formula	symmetry	method	total magnetic moment per atom [μB/atom]
TaC	P6₃/mmc	r2SCAN+rVV10	0.00
V₇S₈	P3̄m1	GGA-PBE	0.07
CaRh2As2	P3221	r²SCAN	0.00
NaBaMnRuO₆	F4̄3m	r²SCAN	0.01
NaNiMn₂O₆	Cmcm	r²SCAN	0.00
BaZr₆S₈	R3̄	GGA-PBE	0.00
KNi2MnCrF12	Pmm2	r2SCAN+U	0.59
GaSbO4	I41md	r2SCANh	0.00